Computed values

When an O atom (bonded to 2 In and 1 Ga; 3.14 Å from the defect) at an O vacancy holding one H (charge -1; as H on metal; the missing O was bonded to 1 In, 1 Ga and 1 Zn; nearest metals In at 2.0 Å, Zn at 2.0 Å, Ga at 2.0 Å, Ga at 3.0 Å and Zn at 3.7 Å) in amorphous InGaZnO4 of low density (4.75 g/cm³) is calculated with r2SCAN (remark: such values missed their lab check; a learned potential made the glass; it may ionize in a larger cell; metals trap two of the electrons, and in HSE06 such forms are almost never as stable as charge +1), the C_Q (e²qQ/h) of ¹⁷O is -5.32 MHz and the EFG asymmetry parameter η is 0.86.